Task: estimate the LDA result for orthorhombic Cl1 N1 Tl2 (No. 31).
Answer: electron effective mass m* 0.32 m_0

Task: estimate the PBE+D3(BJ) result for monoclinic Mo4 S10 W1 (No. 8) (+3% biaxial strain in the (100) plane, other dimensions held) (remark: doubtful).
Answer: electron effective mass m* 0.58 m_0

Q: What does PBE give for monoclinic Cd2 Mg3 S3 Se3 Zn1 (No. 8) (-3% uniaxial strain along [010])?
A: The electron effective mass m* is 0.17 m_0.

Task: estimate the PBEsol result for monoclinic yttrium orthotantalate (No. 4).
Answer: electron effective mass m* 1.39 m_0